Calculated properties

NiAs-type PtSn / PET-OMat-S (machine-learned potential) / elastic constant C44 51.29 GPa / Poisson's ratio (Hill average) 0.355 / longitudinal speed of sound in a polycrystal 3.716 km/s / transverse speed of sound in a polycrystal 1.763 km/s / elastic Debye temperature 214.7 K
Na4CdAs2 in R-3m / PET-OMAD-S+D3(BJ) (machine-learned potential) / elastic constant C44 6.35 GPa / Poisson's ratio (Hill average) 0.288 / longitudinal speed of sound in a polycrystal 3.525 km/s / transverse speed of sound in a polycrystal 1.922 km/s / elastic Debye temperature 214.6 K
CoB2SnO6 in R-3 / PET-OMat-S (machine-learned potential) / elastic constant C44 53.36 GPa / Poisson's ratio (Hill average) 0.281 / longitudinal speed of sound in a polycrystal 6.968 km/s / transverse speed of sound in a polycrystal 3.845 km/s / elastic Debye temperature 592.8 K
SiSn in P63mc / GFN1-xTB (tight binding) / elastic constant C44 18.78 GPa / Poisson's ratio (Hill average) 0.342 / Vickers hardness (empirical estimate) 3.394 GPa / longitudinal speed of sound in a polycrystal 4.591 km/s / transverse speed of sound in a polycrystal 2.251 km/s / elastic Debye temperature 249.4 K
Co6NiGe2Si2 in P3m1 / SevenNet-l3i5 (machine-learned potential) / elastic constant C44 44.25 GPa / Poisson's ratio (Hill average) 0.396 / longitudinal speed of sound in a polycrystal 5.324 km/s / transverse speed of sound in a polycrystal 2.212 km/s / elastic Debye temperature 326.7 K
Cd2Hg4S5Se in P3m1 / Stillinger-Weber (force field) / elastic constant C44 24.81 GPa / Poisson's ratio (Hill average) 0.310 / longitudinal speed of sound in a polycrystal 3.835 km/s / transverse speed of sound in a polycrystal 2.010 km/s / elastic Debye temperature 227.5 K
InCdGaF6 in P312 / PET-MAD-S 1.6 (machine-learned potential) / elastic constant C44 8.87 GPa / Poisson's ratio (Hill average) 0.385 / longitudinal speed of sound in a polycrystal 3.306 km/s / transverse speed of sound in a polycrystal 1.429 km/s / elastic Debye temperature 186.2 K
Mg2NiGa3 in R-3m / SevenNet-l3i5 (machine-learned potential) / elastic constant C44 24.29 GPa / highest zone-centre vibration of the computed cell 280.1 cm⁻¹ / Poisson's ratio (Hill average) 0.371 / longitudinal speed of sound in a polycrystal 4.583 km/s / transverse speed of sound in a polycrystal 2.076 km/s / elastic Debye temperature 274.8 K